[r2SCAN] AgMg2GaTe4 [I-42m]: density = 4.74 g/cc, E_hull (compound itself excluded from the hull) = 14 meV per atom, cohesive energy = 2.96 eV/atom
[r2SCAN] PdAg2 [C2/m]: density = 10.87 g/cc, E_hull (compound itself excluded from the hull) = 6 meV per atom, cohesive energy = 3.34 eV/atom, N(E_F) = 0.29 per eV per atom
[r2SCAN] Ti3TcRh2 [P-3m1]: density = 8.46 g/cc, E_hull (compound itself excluded from the hull) = 7 meV per atom, cohesive energy = 6.00 eV/atom, N(E_F) = 0.70 per eV per atom
[r2SCAN] TaMo7 [Immm]: density = 11.13 g/cc, E_hull (compound itself excluded from the hull) = 3 meV per atom, cohesive energy = 5.99 eV/atom, N(E_F) = 0.47 per eV per atom
[r2SCAN+rVV10] orthorhombic Cu2CdGeS4: density = 4.68 g/cc, E_hull (compound itself excluded from the hull) = -4 meV per atom, cohesive energy = 3.76 eV/atom [experiment: density 4.6 g/cm³ (orthorhombic, from X-ray cell)]
[r2SCAN] CaRu2SiC [Cmcm]: density = 6.21 g/cc, E_hull (compound itself excluded from the hull) = 3 meV per atom, cohesive energy = 5.85 eV/atom, N(E_F) = 0.66 per eV per atom
[r2SCAN] rock-salt AgF [Fm-3m], no spin: density = 7.06 g/cc, N(E_F) = 0.085 per eV per atom [experiment: AgF (rock salt (B1), Fm-3m): density 7.076 g/cm³]
[r2SCAN] Ti3PdC2 [P6_3/mmc]: density = 6.24 g/cc, E_hull (compound itself excluded from the hull) = 25 meV per atom, cohesive energy = 6.42 eV/atom, N(E_F) = 0.62 per eV per atom